- Heusler LiPd2Ge (Fm-3m), (110) surface, 10.6 Å film: PBEsol work function Φ 4.2 eV